First-principles data

## hexagonal NaBC (#187), B-site Ga (GaB), on 1 of 12 sublattice sites
DFT-PBEsol results
substitution energy: 2.6 eV

## cubic Cu7Rh (#225), neutral Cu vacancy defect (VCu) (next to 12 Cu), 32-atom supercell
DFT-HSE06 results
remark: doubtful: the k-mesh, or the interpolation on it, may be too coarse
density of states within about 0.4 eV of the Fermi level: 0.311 states/eV per atom

## cubic AlAu2Ti(110) surface (#225), film thickness 4.5 Å
DFT-HSE06 results
work function: 4.3 eV

## trigonal ZnMgS2 (#156)
DFT-PBEsol results
calculated band gap: 2.4 eV

## monoclinic AgLa3O6(110) surface (#10), film thickness 6.4 Å
HSEsol results
calculated smallest direct gap: 2.755 eV

## Sr3Zn2Sn4, (110) film, about 9 Å thick (on the ordered crystal's own axes)
DFT (LDA) results
work function: 3.0 eV

## Nb6Zn7 (R-3m), Ta substituting for Nb (15-fold site), 1 in 24
DFT-r2SCAN results
substitution energy: 0.0 eV

## monoclinic NiRhMg2Sb2 (#15), Sb-site Bi (BiSb), on 1 of 8 sublattice sites
OFR2 results
remark: doubtful: it includes the strain energy of another functional's geometry
substitution energy: 0.6 eV

## Ga5PAs2Sb2 (P1), neutral P-on-Ga antisite (site 2 of 5), 30-atom cell
DFT-r2SCAN results
mean outward shift of the defect site's first shell of neighbours: 0.032 Å
largest shift of a host atom: 0.227 Å

## rhombohedral Ga2PdRhSc4 (#166), neutral Ga-on-Sc antisite defect (GaSc) (next to 4 Ga, 1 Pd and 3 Rh), pure-element reservoirs, 32-atom supercell
PET-MAD-S 1.6 (machine-learned potential) results
formation energy: 1.0 eV

## tetragonal Ta2TiHfGe2 (#107)
DFT-r2SCAN results
density of states within about 0.4 eV of the Fermi level: 0.494 states/eV per atom
shear modulus (Hill average): 65.13 GPa
Young's modulus (Hill average): 172.2 GPa
elastic constant C11: 205.6 GPa
elastic constant C12: 174.9 GPa
elastic constant C13: 92.27 GPa

## monoclinic Pd3PtTe8 (#12), Te-site P (PTe) (site 2 of 3), on 1 of 24 sublattice sites
PET-OMat-S (machine-learned potential) results
substitution energy: 0.7 eV

## monoclinic BiSc2S (#12)
r2SCAN+SOC results
density of states within about 0.4 eV of the Fermi level: 0.512 states/eV per atom

## orthorhombic Ir2Zr2Ca (#69)
MS2 results
density of states within about 0.4 eV of the Fermi level: 0.645 states/eV per atom

## tetragonal TiCuAg2S4 (#121), Ti-site Sc (ScTi), on 1 of 4 sublattice sites
SG4 results
density of states within about 0.4 eV of the Fermi level: 0.628 states/eV per atom

## orthorhombic Ti4Pb3SrO12 (#38), Pb-site In (InPb) (site 1 of 3), on 1 of 6 sublattice sites
DFT-r2SCAN results
lattice constant a: 7.680 Å
lattice constant b: 7.664 Å
lattice constant c: 8.874 Å
mean distance from the doped site to its 4 nearest neighbours: 2.271 Å
change in volume per atom: 1.377 %

## monoclinic SnCdO2 (#6), neutral O vacancy defect (VO) (site 6 of 6), pure-element reservoirs, 24-atom supercell
r2SCAN+rVV10 results
formation energy: 3.2 eV

## monoclinic SiSn(100) surface (#5), hydrogen-terminated film, 3.8 Å thick
vdW-DF3-opt1 results
ionization potential: 5.9 eV

## rhombohedral Ga2In5As2Sb5 (#160), neutral Sb-on-In antisite defect (SbIn) (site 3 of 5), 42-atom supercell
DFT-r2SCAN results
mean outward shift of the defect site's first shell of neighbours: 0.128 Å
largest shift of a host atom: 0.221 Å

## Cu2Pd4AuSn (Amm2)
DFT (LDA) results
density of states within about 0.4 eV of the Fermi level: 0.358 states/eV per atom

## chalcopyrite SnCdP2, P-site F (FP), on 1 of 16 sublattice sites
DFT-HSE06 results
lattice constant c: 11.35 Å
mean distance from the doped site to its 4 nearest neighbours: 2.578 Å
change in volume per atom: -1.751 %

## rhombohedral Al3Ga3Y2(10-11) surface (#166), film thickness 10.4 Å
optB86b-vdW results
remark: doubtful: it includes the strain energy of another functional's geometry
surface energy: 1.2 J/m2

## B3 MgSe, Mg-site Hf (HfMg), on 1 of 27 sublattice sites
DFT-HSE06 results
remark: doubtful
calculated widest gap near the Fermi level: 3.422 eV
expt.: undoped MgSe (zinc blende, F-43m): band gap 4.05 eV (300 K)

## cubic Al2MnV(110) surface (#216), film thickness 16.6 Å
DFT (LDA) results
magnetic moment: 0.1 μB/atom